First-principles data

formula  case  theory  remark  magnetic moment of the Ti impurity [μ_B]
Ti in the Σ17 (410)[001] symmetrical tilt grain boundary of fcc Cu  substituting for Cu, 1.26 solute atoms per nm²  GGA-PBEsol  the functionals differ on the solute's moment  0.00